Formula, Space group, Method, CIELAB lightness, CIE a*, Colour coordinate b*, CIELAB chroma
Y6Mg23Rh, "Fm-3m, #225", r²SCAN, 87, 0.00, 0.00, 1
Ba2GeBiAs, P21/m, r2SCAN+rVV10, 65, 0.00, -2, 2